DFT results

Compound & Space group & System & Theory & Result \\
\hline
triclinic La$_4$Ni$_3$PtO$_{10}$ & #2 & biaxial ε$_∥$ = -3%, (001) plane & SevenNet-l3i5 (machine-learned potential) & strain energy per atom 12.33 meV atom⁻¹; direction-averaged in-plane stress σ$_{ip}$ (positive for tension) -5.032 GPa \\
In3Ga4BSb8 & P3m1 & +2.4% uniaxial strain along [11-20] & r2SCAN meta-GGA & strain energy per atom 3.590 meV atom⁻¹; uniaxial normal stress (compression negative) 1.602 GPa \\